{"compound": "MoCl5 adsorption complex on clean Mo(110)", "system": "molecularly adsorbed at 0.89 per nm²", "method": "rev-vdW-DF2", "remark": "at best metastable, as a reacted form is lower in r2SCAN+rVV10", "shortest Mo(ads)–Mo(surf) bond [Å]": 2.57}